First-principles data

Q: What does vdW-DF-C09 give for Cu₅Ag₂ (space group I4/mmm) (initial space group I4/mmm) (remark: doubtful: it includes the strain energy of another functional's geometry)?
A: The formation energy is 0.1 eV/atom.

Q: What does PBEsol give for PrMgPO (space group R-3m)?
A: The formation energy is -2.0 eV/atom.

Task: estimate the PET-OMAD-S (machine-learned potential) result for SnAuSb (space group F-43m).
Answer: formation energy -0.1 eV/atom

Task: estimate the LDA result for SnHgSeTe (space group P3m1) (remark: doubtful: it includes the strain energy of another functional's geometry).
Answer: formation energy -0.1 eV/atom

Q: What does AM05 give for Al₅PtNi₂ (space group Imm2) (remark: doubtful: it includes the strain energy of another functional's geometry)?
A: The formation energy is -0.5 eV/atom.

Task: estimate the HSE06 result for RhSrRbF₆ (space group F-43m).
Answer: formation energy -2.8 eV/atom

Q: What does MACE-MPA-0 (machine-learned potential) give for InRbI₄O₁₂ (space group C2)?
A: The formation energy is -0.9 eV/atom.

Task: estimate the r2SCAN result for Ni₁₂Rh₃Ir (space group Imm2).
Answer: formation energy 0.3 eV/atom

Q: What does PBEsol give for Al4GeO4 (space group Cmc21)?
A: The formation energy is -2.1 eV/atom.

Q: What does LDA give for ScGe₃O₆H₃ (space group R3m) (remark: doubtful: it includes the strain energy of another functional's geometry)?
A: The formation energy is -1.6 eV/atom.

Q: What does MS-PBEl give for W₄Mn₅ (space group P-3m1) (remark: doubtful: it includes the strain energy of another functional's geometry)?
A: The formation energy is 0.1 eV/atom.

Task: estimate the r2SCAN result for ZnEuSbF (space group P4/nmm).
Answer: formation energy -1.9 eV/atom

Q: What does r2SCAN give for Sn₂PbBa₃O₉ (space group P-3m1)?
A: The formation energy is -2.3 eV/atom.

Q: What does HSE06 give for LaK₂SbTe₃S (space group Pm)?
A: The formation energy is -1.2 eV/atom.

Q: What does PBEsol give for NiPtFeMn (space group P4mm) (remark: not the ground state)?
A: The formation energy is 0.0 eV/atom.

Task: estimate the r2SCAN result for Ti3AlN (space group Pm-3m).
Answer: formation energy -1.0 eV/atom